Si, Ba at a substitutional site, q = +1, S = 1/2, Ba relaxed off-site, no electron-phonon scattering, defect density 1e20 cm⁻³ by HSE06 (partly with r²SCAN force constants) + T-matrix and Boltzmann transport (remark: the same calculation in r2SCAN missed its lab check on dopants that give free carriers; leaves out scattering by the defect's spin or reorientation; from a small supercell, whose images affect the defect strongly; rough, as an atom is too loosely held to be harmonic) → lattice thermal conductivity at 300 K (free paths limited by boundaries to 20 nm) 11.2 W/(m K), lattice thermal conductivity at 300 K (free paths limited by boundaries to 100 nm) 18.2 W/(m K), lattice thermal conductivity at 300 K (free paths limited by boundaries to 1000 nm) 23.7 W/(m K)
GaAs, Sn substitutional on As, 1 × 10^20 defects per cm^3, each with charge +1 and 2 unpaired electrons, no phonon scattering by free carriers by r²SCAN + T-matrix and Boltzmann transport (remark: this method missed its lab check on dopants that give free carriers; the defect's scattering is probably a little low; leaves out scattering by the defect's spin or reorientation; rough, as its electronic state depends on the k-points; sensitive to a small gap between the defect's levels) → lattice thermal conductivity at 300 K (free paths limited by boundaries to 20 nm) 5.37 W/(m K), lattice thermal conductivity at 300 K (free paths limited by boundaries to 100 nm) 10.2 W/(m K), lattice thermal conductivity at 300 K (free paths limited by boundaries to 1000 nm) 17.3 W/(m K)
corundum-type Ga2O3, C substitutional on O, -1 charge state with 1 unpaired spin, without phonon-carrier scattering, isotropic average by r²SCAN + T-matrix and Boltzmann transport (remark: this method missed its lab check on dopants that give free carriers; the defect's scattering is probably a little low; leaves out scattering by the defect's spin or reorientation; the change in the bonds probably reaches beyond the atoms calculated) → lattice thermal conductivity at 300 K (1e17 defects/cm³) 16.3 W/(m K), lattice thermal conductivity at 300 K (1e18 defects/cm³) 16.3 W/(m K), lattice thermal conductivity at 300 K (1e19 defects/cm³) 16.2 W/(m K), lattice thermal conductivity at 300 K (1e20 defects/cm³) 15.4 W/(m K), lattice thermal conductivity at 300 K (1e21 defects/cm³) 11.6 W/(m K)
bixbyite In2O3, B substitutional on In, C2-symmetry In site, charge +3, N↑ − N↓ = 1, off-centre B, free carriers not scattering phonons, 1e20 cm⁻³ defects by r²SCAN + T-matrix and Boltzmann transport (remark: this method missed its lab check on dopants that give free carriers; the defect's scattering is probably a little low; leaves out scattering by the defect's spin or reorientation) → lattice thermal conductivity at 300 K (free paths limited by boundaries to 20 nm) 3.05 W/(m K), lattice thermal conductivity at 300 K (free paths limited by boundaries to 100 nm) 4.63 W/(m K), lattice thermal conductivity at 300 K (free paths limited by boundaries to 1000 nm) 7.50 W/(m K)